First-principles data

RuP4 in P41212 / r2SCAN+rVV10 / ΔH<sub>f</sub>: -0.52 eV per atom
Ca3MgCo2Ni6 in Pm / r²SCAN / ΔH<sub>f</sub>: -0.07 eV per atom
dittmarite-type KNiPO<sub>4</sub>·H<sub>2</sub>O / r²SCAN / ΔH<sub>f</sub>: -1.83 eV per atom
NaMn<sub>4</sub>HTe<sub>4</sub> in I-4, #82 / r²SCAN / ΔH<sub>f</sub>: -0.54 eV per atom
CrAlSi in P4/nmm, #129 / r²SCAN / ΔH<sub>f</sub>: -0.19 eV per atom
Zr2TaNbB4 in Pmm2 / r²SCAN / ΔH<sub>f</sub>: -0.79 eV per atom
Pd<sub>3</sub>As in I-4, #82 / PBE / ΔH<sub>f</sub>: -0.36 eV per atom
Y2SiS in R-3m / r2SCAN+rVV10 / ΔH<sub>f</sub>: -1.60 eV per atom
Na<sub>2</sub>MoO<sub>4</sub> (sodium molybdate) in I-42d, #122 / r²SCAN / ΔH<sub>f</sub>: -2.19 eV per atom [measured: Na2MoO4 (Fd-3m): formation enthalpy = -364 kcal/mol (298 K)]
La<sub>5</sub>Re<sub>3</sub>N<sub>11</sub> in P4/mmm, #123 / r²SCAN / ΔH<sub>f</sub>: -1.08 eV per atom
KAl<sub>2</sub>PS<sub>6</sub> in I422, #97 / r²SCAN / ΔH<sub>f</sub>: -1.04 eV per atom
BiUTaO<sub>6</sub> in Pc, #7 / r²SCAN / ΔH<sub>f</sub>: -2.79 eV per atom